Computed values

[r2SCAN+rVV10] NbCrInO7 in R-3, #148: bulk modulus B_0 = 47 GPa
[r2SCAN+rVV10] AuLa5Te4 in I4/m, #87: magnetic moment = 0.00 μB per atom
[r²SCAN] AlCo4Sc3 in I4/mmm, #139: heat of formation = -0.33 eV per atom
[r²SCAN] TiHfBa2O6 in Fm-3m, #225: magnetic moment = 0.00 μB per atom
[r²SCAN] Al2Pd2Ir3Zr2RbAs2 in P-3m1, #164, He(i) defect: change in total magnetization of the cell upon insertion of one He atom = 0.00 μB
[HSE] Zn5MgO6 in Cm, #8: computed direct band gap = 2.81 eV
[HSE] Li4RbAsI2 in P4/mmm, #123: computed E_g = 2.37 eV
[HSE06 with spin-orbit coupling where it matters, at 300 K] CdMgCa3O5 in Cm, #8: density of states effective mass for electrons m_de with the HSE06 hybrid functional = 0.38 m_e
[r²SCAN] Au7Ir3Zr5 in Imm2, #44, (110) facet: WF = 4.41 eV
[r²SCAN] Ti5BSb3 in P63/mcm, #193: heat of formation = -0.67 eV per atom
[r²SCAN] Mn4Co4Ni4GeSi3 in P-43m: magnetic moment = 1.47 μB per atom
[r²SCAN] Hf2ZrTa2Fe2Os5Ir3Al5 in C2: shear modulus μ = 139 GPa, Young's modulus E = 352 GPa
[r²SCAN] Co2SiP in C2/m, #12, (110) facet, without spin polarization: WF = 5.01 eV
[r2SCAN+rVV10] HfNiF7 in P21, #4: average volume per atom = 11.9 Å^3/atom
[r2SCAN+U] K2VO8P2 in P212121, #19: bulk modulus B_0 = 36 GPa
[r²SCAN] La4Si2O8NF in P21, #4: bulk modulus B_0 = 94 GPa
[r²SCAN] Hf10CoSb5 in I422 (remark: the magnetic order is undecided): magnetic moment = 0.10 μB per atom
[r²SCAN] Co3Fe3Si2 in Pn-3m, #224: mass density = 7.66 g cm⁻³, decomposition energy ΔE_d (compound minus competing phases) = 0 meV/atom, cohesive energy = 5.07 eV per atom, D(E_F) = 0.18 per eV per atom
[HSE] Ti8Ge16O47Se in P1, #1: average volume per atom = 13.1 Å^3/atom
[r²SCAN] Al2MgGeP4 in I-42m, #121: shear modulus μ = 43 GPa, Young's modulus E = 110 GPa
[HSE] TiCu4Se4 in I-42m, #121: magnetic moment = 0.00 μB per atom
[r²SCAN] GaHoO3 in Pnma, #62 (remark: 4f levels left out): computed E_g = 4.79 eV
[r2SCAN+rVV10] cesium graphite in P6/mmm, #191: heat of formation = -0.08 eV per atom [measured: CsC8 (phase not stated): formation enthalpy -84.5 kJ/mol, or -0.0973 eV/atom (from graphite and excess metal)]
[optB86b-vdW] α-SnSe in Pnma: mass density = 6.08 g cm⁻³, decomposition energy ΔE_d (compound minus competing phases) = -91 meV/atom [measured: density 6.179 g/cm³ (273 K)]